Computed values

compound & symmetry & theory & remark & result & experiment \\
\hline
Zn$_{2}$PdAl & F-43m & DFT (PBEsol) & - & volume 14.1 Å³/atom & - \\
ordered W$_{0.75}$Mo$_{0.25}$Se$_{2}$ & Pmm2 & vdW-DF-cx & doubtful: it includes the strain energy of another functional's geometry & formation energy -0.61 eV per atom & - \\
TaTi3S8 & P-3m1 & GFN1-xTB (tight binding) & doubtful: it relaxed to a cell whose proportions differ from the given one's by over 8% & c$_{33}$ 83.37 GPa; c$_{44}$ 6.31 GPa & - \\
ordered Cd$_{0.25}$Mg$_{0.75}$S$_{0.75}$Se$_{0.25}$ & P3m1 & PBE0@PBE & - & calculated energy gap 3.85 eV & - \\
ordered Cd$_{2}$Sn$_{0.5}$Si$_{0.5}$O$_{4}$ & F-43m & DFT (PBE) & - & frequency of the lowest Γ-point optical mode (negative values denote imaginary frequencies) 46.32 cm-1 & - \\
indium(III) phosphide & - & DFT (PBE) & - & G$_{VRH}$ 31.24 GPa; VRH-averaged elastic modulus E 79.75 GPa; c$_{11}$ 86.78 GPa; c$_{12}$ 45.76 GPa; c$_{44}$ 41.42 GPa & shear modulus = 36.5 GPa (zincblende, isotropic polycrystal average), Young's modulus = 89 GPa, C11 = 102.2 GPa (single crystal, 298 K), C12 = 58 GPa (cubic, single crystal, 298 K), C44 = 46 GPa (cubic ZnS structure) \\
ordered PbHf$_{0.5}$Zr$_{0.5}$O$_{3}$ & P4/mmm & DFT (PBEsol) & - & calculated energy gap 2.36 eV & - \\
Sr$_{2}$FeH$_{6}$ & Fm-3m & MACE-MPA-0 (machine-learned potential) & - & formation energy -0.57 eV per atom & - \\